DFT results

| formula | system | functional | remark | result |
|---|---|---|---|---|
| OH-terminated amorphous HfO2 (6.7 OH nm⁻²) | dichlorobis(cyclopentadienyl)hafnium adsorbed on a full inhibitor layer of (dimethylamino)trimethylsilane (bound by SiMe3(NMe2) + H* → SiC3H9* + C2H7N; 2.5 per nm²), lateral cell area 1.19 nm², under 10 Pa of gas | transition-state theory on HSE06-D3(BJ)//r²SCAN+rVV10 | not checked against measurements; one patch of a glass that a learned potential made; with estimated vibrations | log10 of the equilibrium fractional coverage by the intact molecule, ignoring reactions (250 °C) -5.5 |
| OH-terminated amorphous SiO2 (4.1 OH nm⁻²) | (ethylcyclopentadienyl)(pyrrolyl)ruthenium adsorbed on a full inhibitor layer of acetic acid (bound by AcOH + OH* → C2H3O2* + H2O; 3.4 per nm²), less one molecule per cell,, lateral cell area 1.45 nm², under 10 Pa of gas | transition-state theory on optB88-vdW//r²SCAN+rVV10 | not checked against measurements; one patch of a glass that a learned potential made; the slab has a lower form; with estimated vibrations | log10 of the equilibrium fractional coverage by the intact molecule, ignoring reactions (250 °C) -2.3 |
| non-crystalline Si3N4 with 4.3 surface NH2 and 4.3 surface NH per square nanometer | benzotriazole adsorbed, lateral cell area 1.16 nm², under 10 Pa of gas | transition-state theory on HSE06-D3(BJ)//r²SCAN+rVV10 | not checked against measurements; one patch of a glass that a learned potential made; the slab has a lower form | log10 of the equilibrium fractional coverage by the intact molecule, ignoring reactions (250 °C) -2.6 |
| clean (0001) surface of ruthenium | (2,4-dimethylpentadienyl)(ethylcyclopentadienyl)ruthenium adsorbed on a full inhibitor layer of acetic acid (bound by AcOH → C2H3O2* + ½ H2; 7.6 per nm²), lateral cell area 1.57 nm², under 10 Pa of gas | transition-state theory on rev-vdW-DF2//r²SCAN+rVV10 | not checked against measurements; with estimated vibrations | log10 of the equilibrium fractional coverage by the intact molecule, ignoring reactions (250 °C) -11.9 |
| bare W(110) | (cyclopentadienyl)tris(dimethylamido)hafnium adsorbed on a full inhibitor layer of butanal (bound by butanal → C4H7O* + ½ H2; 4.0 per nm²), less one molecule per cell,, 1.48 nm² cell, gas at 10 Pa | transition-state theory on optB88-vdW//r²SCAN+rVV10 | not checked against measurements; with estimated vibrations | log10 of the equilibrium fractional coverage by the intact molecule, ignoring reactions (250 °C) -5.1 |
| OH-terminated amorphous Al2O3 (7.2 OH nm⁻²) | H2 adsorbed on a full inhibitor layer of butylphosphonic acid (bound by BuPO3H2 + OH* → PC4H10O3* + H2O; 5.4 per nm²), lateral cell area 1.11 nm², under 10 Pa of gas | transition-state theory on r²SCAN+rVV10 | this method missed its lab check on layers' densities and losses; one patch of a glass that a learned potential made; the reference surface relaxed to a lower form; the slab has a lower form | log10 of the equilibrium fractional coverage by the intact molecule, ignoring reactions (250 °C) -7.9 |
| hydroxylated monoclinic ZrO2(-111), with 4.5 bridging OH per nm² | tricarbonyl(trimethylenemethane)ruthenium adsorbed on a full inhibitor layer of butanethiol (bound by BuSH + OH* → C4H9S* + H2O; 3.0 per nm²), less one molecule per cell,, 1.33 nm² cell, gas at 10 Pa | transition-state theory on optB88-vdW//r²SCAN+rVV10 | not checked against measurements; with estimated vibrations | log10 of the equilibrium fractional coverage by the intact molecule, ignoring reactions (250 °C) -3.3 |
| clean (111) surface of copper | (cyclopentadienyl)tris(dimethylamido)hafnium adsorbed on a full inhibitor layer of butyl(dimethylamino)dimethylsilane (bound by SiMe2(nBu)(NMe2) → SiC8H20N* + ½ H2; 1.3 per nm²), lateral cell area 1.48 nm², under 10 Pa of gas | transition-state theory on rev-vdW-DF2//r²SCAN+rVV10 | not checked against measurements; with estimated vibrations | log10 of the equilibrium fractional coverage by the intact molecule, ignoring reactions (250 °C) -8.5 |
| amorphous Si2N2O functionalized with NH2 at 1.7/nm², OH at 3.4/nm² and NH at 3.4/nm² | SiH3Cl adsorbed, lateral cell area 1.18 nm², under 10 Pa of gas | transition-state theory on rev-vdW-DF2//r²SCAN+rVV10 | not checked against measurements; one patch of a glass that a learned potential made; the slab has a lower form | log10 of the equilibrium fractional coverage by the intact molecule, ignoring reactions (250 °C) -8.7 |
| clean (111) surface of platinum | MoCl5 adsorbed on a full inhibitor layer of trimethoxy(propyl)silane (bound by Si(nPr)(OMe)3 → SiC6H15O3* + ½ H2; 1.8 per nm²), less one molecule per cell,, lateral cell area 1.67 nm², under 10 Pa of gas | transition-state theory on optB88-vdW//r²SCAN+rVV10 | not checked against measurements; its electronic state is in doubt; with estimated vibrations | log10 of the equilibrium fractional coverage by the intact molecule, ignoring reactions (400 °C) 0.0 |
| bare TiN(100) | bis(cyclopentadienyl)ruthenium adsorbed on a full inhibitor layer of acetic acid (bound by AcOH → C2H3O2* + ½ H2; 5.6 per nm²), 1.78 nm² cell, gas at 10 Pa | transition-state theory on r²SCAN+rVV10 | not checked against measurements; with estimated vibrations | log10 of the equilibrium fractional coverage by the intact molecule, ignoring reactions (250 °C) -7.9 |